DFT results

Formula  Space group  Method  Energy above the hull (EAH) [meV/atom]  E_coh [eV per atom]  Theoretical density [g/cc]
calcium lanthanum niobium oxide (Ca2LaNbO6)  P21/c, no. 14  r2SCAN meta-GGA  68  6.46  4.86